Computed values

* Ba2Pt4AgAs3 (space group No. 115): r2SCAN average Bader charge of Ba 1.33 e, average Bader charge of Pt -0.63 e, average Bader charge of Ag 0.06 e, average Bader charge of As -0.06 e
* Cs3Ca2MgCl9 (space group P-3m1): r2SCAN+rVV10 effective hole mass parallel to the ab plane 2.3 m_0, effective mass of holes in the c direction 2.4 m_0
* BaPd3F9 (space group No. 20): r2SCAN mean atoms-in-molecules (AIM) basin volume for Ba 25.3 Å^3, mean atoms-in-molecules (AIM) basin volume for Pd 15.2 Å^3, mean atoms-in-molecules (AIM) basin volume for F 14.7 Å^3
* ZnIn2Te2Se2 (space group C2): r2SCAN+rVV10 formation energy relative to the convex hull 17 meV/atom, energy of cohesion 3.07 eV atom⁻¹, ρ_calc 5.56 g/cc, ΔEf with SOC -0.585 eV atom⁻¹
* Y12Ni6Bi (space group Im-3): r2SCAN volume dependence of the magnetic moment, ∂ln m/∂ln V 7.26, B 58.2 GPa
* ordered Ge0.5Si0.5F3 (space group No. 69): r2SCAN+rVV10 (remark: elastically unstable) elastic constant C44 -2.8 GPa, elastic constant C55 -2.3 GPa, elastic constant C66 7.8 GPa
* MgZrRh (space group No. 62): r2SCAN average Bader charge of Mg 1.49 e, average Bader charge of Zr 1.38 e, average Bader charge of Rh -2.87 e
* SrPbCr2O8 (space group No. 164): r2SCAN electron effective mass for density of states calculations 4.5 m_0, effective density of states in the conduction band at 300 K 2.4e+20 per cm³, energy separation between the two lowest conduction bands 0.09 eV, effective mass (holes) 2.6 m_0, density of states effective mass of holes 4.1 m_0, effective density of states at the valence band edge at 300 K 2.1e+20 per cm³
* ferruccite (NaBF4) (space group No. 63): r2SCAN shifted to the HSE06 gap direct absorption onset at α = 1 μm⁻¹ 11.16 eV, calculated excess of the optical onset over the energy gap 0.62 eV, direct absorption onset at α = 10 μm⁻¹ 11.61 eV, α at 589 nm (direct transitions only) 0.00 per μm, ideal solar cell efficiency for a 0.5 μm thick absorber with direct absorption only 0.0 %
* La2Hf2O5S2 (space group No. 139): r2SCAN shifted to the HSE06 gap direct absorption onset at α = 1 μm⁻¹ 3.99 eV, calculated excess of the optical onset over the energy gap 0.70 eV, direct absorption onset at α = 10 μm⁻¹ 4.88 eV, α at 589 nm (direct transitions only) 0.00 per μm, ideal solar cell efficiency for a 0.5 μm thick absorber with direct absorption only 0.2 %
* LaGaSi (space group No. 109): r2SCAN average Bader charge of La 1.41 e, average Bader charge of Ga -0.52 e, average Bader charge of Si -0.89 e
* BaEu(CN2)Br2 (space group No. 8): r2SCAN calculated minimum direct band gap 1.26 eV